Simulation summary

HSE run on monoclinic ordered Ge0.5Si0.5O2 (space group C2) finished: theoretical band gap = 5.67 eV
SCAN run on monoclinic In3PAsSb (space group Cm) finished: theoretical band gap = 0.00 eV